DFT results

When Sr$_2$PbTiO$_6$ [P4/mmm] is calculated with PBEsol (remark: without LO-TO splitting), the maximum zone-center phonon frequency (no LO-TO splitting) is 768 cm⁻¹.
We ran PET-OMAD-S (machine-learned potential) on ordered Ta$_{0.5}$Nb$_{0.5}$C [P$\bar{6}$m2] (10 GPa) (remark: without LO-TO splitting) and found that its maximum zone-center phonon frequency (no LO-TO splitting) is 687 cm⁻¹.